Calculated properties

PET-OMat-S+D3(BJ) (machine-learned potential) gives trigonal ordered MoSe1.5Te0.5 [P3m1, trigonal] (P3m1 order with 24% unlike pairs) an energy difference ΔE with respect to the P3m1 arrangement having 6% dissimilar-atom pairs of -0.301 meV per atom.
optB88-vdW predicts that hexagonal ordered W0.5Mo0.5N [P63/mmc, hexagonal] (remark: doubtful: it includes the strain energy of another functional's geometry) has an energy difference ΔE with respect to the P3m1 arrangement having 6% dissimilar-atom pairs of -44.42 meV per atom.